| formula | system | theory | mean Born effective charge of Zr [e] | mean Born effective charge of O [e] | mean Born effective charge of C [e] |
|---|---|---|---|---|---|
| ZrO₂, tetragonal, S.G. P42/nmc, C on 3.12% of anion sites, compensating O vacancies on 3.12% of O sites | Zr₃₂C₂O₆₀ supercell, cell shape and volume relaxed to zero stress | r2SCAN+rVV10 | 5.40 | -2.76 | -3.62 |